{"formula": "BaSrCu2Ga2", "sg": "P-3m1", "xc": "MACE-MPA-0 (machine-learned potential)", "isotropic shear modulus μ (Hill approximation) [GPa]": 15.48, "Young's modulus (Voigt–Reuss–Hill average) [GPa]": 40.73, "stiffness matrix element C11 [GPa]": 61.04, "stiffness matrix element C12 [GPa]": 35.26, "stiffness matrix element C13 [GPa]": 26.86, "stiffness matrix element C33 [GPa]": 42.02}
{"formula": "PtPdAgIn", "sg": "Pmmm", "xc": "MACE-MPA-0 (machine-learned potential)", "isotropic shear modulus μ (Hill approximation) [GPa]": 44.19, "Young's modulus (Voigt–Reuss–Hill average) [GPa]": 118.9, "Poisson's ratio (Voigt–Reuss–Hill average)": 0.345, "polycrystalline longitudinal elastic wave velocity vl [km s⁻¹]": 3.839, "transverse elastic wave velocity in the polycrystal [km s⁻¹]": 1.865, "Debye temperature from elastic wave velocities [K]": 242.1}
{"formula": "SnZnSe2", "sg": "Pmmn", "xc": "rVV10", "isotropic shear modulus μ (Hill approximation) [GPa]": 13.82, "Young's modulus (Voigt–Reuss–Hill average) [GPa]": 35.82, "Poisson's ratio (Voigt–Reuss–Hill average)": 0.296}
{"formula": "AlB4P3As2", "sg": "R3m", "xc": "GGA-PBEsol", "isotropic shear modulus μ (Hill approximation) [GPa]": 91.71, "Young's modulus (Voigt–Reuss–Hill average) [GPa]": 221.9, "stiffness matrix element C11 [GPa]": 255.8, "stiffness matrix element C12 [GPa]": 47.91, "stiffness matrix element C13 [GPa]": 56.52, "stiffness matrix element C33 [GPa]": 322.2}